Tl2O6BrCl (R3m, #160)
functional: rSCAN
remark: doubtful: it includes the strain energy of another functional's geometry
E_f: -0.32 eV per atom

RuBi4Cl2 (I4/m)
functional: r2SCAN+D3(BJ)
E_f: -0.45 eV per atom

TiBiO3 (Pm-3m)
functional: WC
remark: doubtful: it includes the strain energy of another functional's geometry
E_f: -2.07 eV per atom

Ti2Ru3Ni2Al3 (P4mm, #99)
functional: DFT (LDA)
remark: doubtful: it includes the strain energy of another functional's geometry
E_f: -0.68 eV per atom

Cd2Zn4Se3Te3 (P3m1)
functional: DFT (LDA)
remark: doubtful: it includes the strain energy of another functional's geometry
E_f: -0.46 eV per atom

La6MoO12 (R-3)
functional: DFT (PBEsol)
E_f: -3.26 eV per atom

MnIn2 (P4/mmm, #123)
functional: RPA@PBEsol
remark: doubtful: it includes the strain energy of another functional's geometry
E_f: 0.06 eV per atom

BaNiPdP4 (I-4m2, #119)
functional: rev-vdW-DF2
remark: doubtful: it includes the strain energy of another functional's geometry
E_f: -0.68 eV per atom

Ba2AlO4 (I4/mmm, #139)
functional: r2SCAN+D4
E_f: -2.84 eV per atom

TaW6Ru (P4/mmm, #123)
functional: DFT (PBEsol)
E_f: 0.04 eV per atom

CdSb2 (I4122)
functional: TPSS
E_f: 0.01 eV per atom

MgZn3S2Se2 (Fmm2, #42)
functional: hybrid DFT (HSE06)
E_f: -1.03 eV per atom

Ti3SnC (Pm-3m, #221)
functional: rSCAN
remark: doubtful: it includes the strain energy of another functional's geometry
E_f: -0.67 eV per atom

HfMo2S8 (P-3m1)
functional: DFT (PBEsol)
remark: doubtful: it includes the strain energy of another functional's geometry
E_f: -0.48 eV per atom

Ir3AgCu4 (Pmm2, #25)
functional: DFT (r2SCAN)
remark: doubtful: it includes the strain energy of another functional's geometry
E_f: 0.17 eV per atom

TlInCdGeSe4 (I222, #23)
functional: DFT (r2SCAN)
E_f: -0.48 eV per atom

LaRhAl4Si2 (P4/mmm, #123)
functional: vdW-DF3-opt1
E_f: -0.65 eV per atom

SrCaAsN (Cmcm)
functional: DFT (r2SCAN)
E_f: -0.90 eV per atom

Mn2Fe2CoNi3 (Fmmm, #69)
functional: DFT (PBEsol)
remark: doubtful: the cells may differ in a second way, such as a distortion that only some of them made, so their differences needn't come from the stated change
E_f: -0.01 eV per atom

MgZn2SeTe2 (Immm, #71)
functional: SevenNet-0 (machine-learned potential)
E_f: -0.49 eV per atom

Ba2Lu2O5 (Ima2, #46)
functional: SevenNet-0 (machine-learned potential)
E_f: -3.21 eV per atom

MgSn5S6 (C2/m, #12)
functional: hybrid DFT (HSE06)
E_f: -0.51 eV per atom

TiPtS4 (P-3m1)
functional: rev-vdW-DF2
E_f: -0.96 eV per atom

stannite-type Cu2HgSnS4
functional: PET-OMAD-S (machine-learned potential)
E_f: -0.34 eV per atom